Compound; Space group; Method; Result
orthorhombic Zn2SiO5; Imm2; a photodiode's simulation (drift-diffusion, with HSE06's gap and AMSET on r2SCAN's bands); QE at 248 nm 93 %
Ge2SeS; Pmc21; r2SCAN+rVV10; net spin moment 0.00 μB per atom